First-principles data

crystal & space group & case & functional & remark & result \\
\hline
quartz (SiO2) & #154 & pair made of boron incorporated on the silicon sublattice and carbon incorporated on the oxygen sublattice (B_{Si}–C_{O}), charge -1, spin 1, about C1 symmetry, nucleus: O with 1 B at 1.47 Å and 1 Si at 1.58 Å, 2.48 Å from the atom with the most spin & DD-PBE0 on HSE06 geometries & - & ¹⁷O A_iso -14.9 MHz; oxygen-17 anisotropic hyperfine constant b, defined by A∥ = a + 2b -3.32 MHz; quadrupolar coupling constant χ of oxygen-17 -6.13 MHz; site spin magnetisation (Voronoi-cell integration) 0.043 electrons \\
baddeleyite-type HfO2 & - & pair made of silicon incorporated on the hafnium sublattice and an oxygen-site vacancy (Si_{Hf}–V_{O}), charge -1, spin 1/2, on the O site with 3 Hf at a mean 2.08 Å, about C1 symmetry, nucleus: O with 1 Si at 1.70 Å and 2 Hf at 2.08 to 2.19 Å, 1.7 Å from the atom with the most spin & DD-PBE0 on HSE06 geometries & - & ¹⁷O A_iso -29.0 MHz; oxygen-17 anisotropic hyperfine constant b, defined by A∥ = a + 2b -6.39 MHz; quadrupolar coupling constant χ of oxygen-17 -3.02 MHz; site spin magnetisation (Voronoi-cell integration) 0.041 electrons \\
ordered Hf0.5Zr0.5O2 & #7 & aluminum incorporated on the zirconium sublattice (Al_{Zr}), polar orthorhombic phase, Hf and Zr in alternate (001) planes, charge 0, spin 1/2, about C1 symmetry, nucleus: O with 1 Al at 1.99 Å, 1 Zr at 2.04 Å and 1 Hf at 2.15 Å, 2.45 Å from the atom with the most spin & r²SCAN on HSE06 geometries & a lower, rearranged state exists; in a test radical the isotropic part was over 25% off the all-electron value & ¹⁷O A_iso -28.4 MHz; oxygen-17 anisotropic hyperfine constant b, defined by A∥ = a + 2b -23.0 MHz \\
alpha-Al2O3 & #167 & phosphorus incorporated on the aluminum sublattice (P_{Al}), charge -3, spin 1/2, about C1 symmetry, nucleus: O with 3 Al at 1.82 to 1.87 Å and 1 P at 1.87 Å, 1.87 Å from the atom with the most spin & DD-PBE0 on HSE06 geometries & this charge is never the stable one & ¹⁷O A_iso -48.7 MHz; oxygen-17 anisotropic hyperfine constant b, defined by A∥ = a + 2b -11.3 MHz; quadrupolar coupling constant χ of oxygen-17 1.52 MHz; site spin magnetisation (Voronoi-cell integration) 0.076 electrons \\
HfSiO4 & I41/amd & vacancy of O, charge +1, spin 1/2, about Cs symmetry, nucleus: O with 1 Si at 1.66 Å and 2 Hf at 2.14 to 2.26 Å, 3.88 Å from the atom with the most spin & PBEsol on HSE06 geometries & this charge is never the stable one & ¹⁷O A_iso -7.24 MHz; oxygen-17 anisotropic hyperfine constant b, defined by A∥ = a + 2b -1.50 MHz; site spin magnetisation (Voronoi-cell integration) 0.032 electrons \\
anatase (TiO2) & - & tin incorporated on the titanium sublattice (Sn_{Ti}), charge +1, spin 1/2, about C2v symmetry, nucleus: O with 2 Ti at 2.13 Å and 1 Sn at 2.19 Å, with the most spin & PBEsol on HSE06 geometries & - & ¹⁷O A_iso -23.5 MHz; oxygen-17 anisotropic hyperfine constant b, defined by A∥ = a + 2b -91.3 MHz; quadrupolar coupling constant χ of oxygen-17 -7.96 MHz; site spin magnetisation (Voronoi-cell integration) 0.630 electrons \\
alpha-quartz GeO2 & - & oxygen-site vacancy (V_{O}), charge +1, spin 1/2, about C1 symmetry, nucleus: O with 2 Ge at 1.74 to 1.75 Å, 3.33 Å from the atom with the most spin & PBEsol on HSE06 geometries & this charge is never the stable one & ¹⁷O A_iso -7.85 MHz; oxygen-17 anisotropic hyperfine constant b, defined by A∥ = a + 2b -0.80 MHz; quadrupolar coupling constant χ of oxygen-17 -7.27 MHz; site spin magnetisation (Voronoi-cell integration) 0.013 electrons \\
monoclinic ZrO2 & #14 & titanium incorporated on the zirconium sublattice (Ti_{Zr}), charge +2, spin 1, about C1 symmetry, nucleus: O with 1 Ti at 2.11 Å and 2 Zr at 2.27 to 2.33 Å, with the most spin & HSE06 & a lower, rearranged state exists & ¹⁷O A_iso -23.8 MHz; oxygen-17 anisotropic hyperfine constant b, defined by A∥ = a + 2b -62.4 MHz; quadrupolar coupling constant χ of oxygen-17 -14.0 MHz; EFG asymmetry (V_xx − V_yy)/V_zz 0.27; site spin magnetisation (Voronoi-cell integration) 0.850 electrons; net s-electron spin within the atom's projector augmented-wave sphere 0.012 electrons \\
bixbyite In2O3 & - & oxygen-site vacancy (V_{O}), charge +1, spin 1/2, about C1 symmetry, nucleus: O with 4 In at 2.15 to 2.28 Å, 2.15 Å from the atom with the most spin & r²SCAN on HSE06 geometries & probably depends on the cell's size; in a test radical the isotropic part was over 25% off the all-electron value & ¹⁷O A_iso -63.3 MHz; oxygen-17 anisotropic hyperfine constant b, defined by A∥ = a + 2b -5.01 MHz \\
wurtzite ZnO & P63mc & N on O's site next to a vacancy of Zn, charge +1, spin 1, about C1 symmetry, nucleus: O with 4 Zn at 1.93 to 2.00 Å, 3.18 Å from the atom with the most spin & r²SCAN on HSE06 geometries & in a test radical the isotropic part was over 25% off the all-electron value & ¹⁷O A_iso -4.65 MHz; oxygen-17 anisotropic hyperfine constant b, defined by A∥ = a + 2b -1.65 MHz \\
ZrSiO4 & #141 & zirconium-site vacancy (V_{Zr}), charge -3, spin 1/2, about Cs symmetry, nucleus: O with 1 Si at 1.61 Å and 2 Zr at 2.15 to 2.30 Å, 2.73 Å from the atom with the most spin, mean of 2 alike & HSE06 & this charge is never the stable one; the state is in doubt & ¹⁷O A_iso -1.21 MHz; oxygen-17 anisotropic hyperfine constant b, defined by A∥ = a + 2b -4.37 MHz; quadrupolar coupling constant χ of oxygen-17 -2.79 MHz; EFG asymmetry (V_xx − V_yy)/V_zz 0.89; site spin magnetisation (Voronoi-cell integration) 0.022 electrons; atomic p spin population ρ_p (PAW sphere) 0.020 electrons \\
InGaZnO4 & #10 & gallium–oxygen divacancy (V_{Ga}–V_{O}), Ga and Zn ordered in rows, charge 0, spin 1/2, on the O site with 2 Ga and 2 Zn at a mean 1.99 Å, about C1 symmetry, nucleus: O with 3 In at 2.10 to 2.11 Å, 3.1 Å from the atom with the most spin & r²SCAN on HSE06 geometries & in a test radical the isotropic part was over 25% off the all-electron value & ¹⁷O A_iso -9.33 MHz; oxygen-17 anisotropic hyperfine constant b, defined by A∥ = a + 2b -8.20 MHz \\
C-type Y2O3 & - & nitrogen incorporated on the oxygen sublattice (N_{O}), charge +2, spin 1/2, about C1 symmetry, nucleus: O with 4 Y at 2.17 to 2.35 Å, 4.65 Å from the atom with the most spin & PBEsol on HSE06 geometries & - & ¹⁷O A_iso -1.95 MHz; oxygen-17 anisotropic hyperfine constant b, defined by A∥ = a + 2b -1.89 MHz; quadrupolar coupling constant χ of oxygen-17 -0.81 MHz; site spin magnetisation (Voronoi-cell integration) 0.012 electrons \\
periclase (MgO) & - & magnesium-site vacancy (V_{Mg}), charge +1, spin 3/2, about C2v symmetry, nucleus: O with 6 Mg at 2.07 to 2.14 Å, 2.94 Å from the atom with the most spin, mean of 8 alike & PBEsol on HSE06 geometries & HSE06, which gave the structure, may spread the hole too far & ¹⁷O A_iso -0.36 MHz; oxygen-17 anisotropic hyperfine constant b, defined by A∥ = a + 2b -1.87 MHz; quadrupolar coupling constant χ of oxygen-17 -0.59 MHz; site spin magnetisation (Voronoi-cell integration) 0.040 electrons \\
rutile SnO2 & - & iron incorporated on the tin sublattice (Fe_{Sn}), charge 0, spin 2, about D2h symmetry, nucleus: O with 3 Sn at 2.05 to 2.07 Å, 4.69 Å from the atom with the most spin, mean of 2 alike & HSE06 & - & ¹⁷O A_iso -1.80 MHz; oxygen-17 anisotropic hyperfine constant b, defined by A∥ = a + 2b -0.37 MHz; quadrupolar coupling constant χ of oxygen-17 6.53 MHz; EFG asymmetry (V_xx − V_yy)/V_zz 0.19; site spin magnetisation (Voronoi-cell integration) 0.007 electrons; net s-electron spin within the atom's projector augmented-wave sphere 0.001 electrons \\